First-principles data

At the r2SCANh level, Ag₁₅Cd₈GaGe₈S₃₂ (P1, triclinic) shows a magnetic moment per atom of 0.00 μ_B/atom.